Calculated properties

- InF₃ surface with (011̄2) orientation, ligand transfer F* + AlCl2(CH3) → Cl* + AlFCl(CH3), which hands Cl to a top In atom (originally bonded to 6 F), lateral cell area of 1.17 nm²: r2SCAN+rVV10 (remark: the path is probably at a poor site) zero-point energy correction to the reaction energy, from separated reactants to separated products 0.00 eV
- F-terminated Si(110) (one F per surface Si atom), etch step (*Si)(*SiF)SiF2 + H(g) → (*SiF)SiHF2 + *Si• (H• breaking the Si-Si back bond; once the site has reacted with 1 F2), periodic slab with a lateral area of 1.25 nm²: r2SCAN+rVV10 zero-point energy difference, product minus isolated reactants 0.21 eV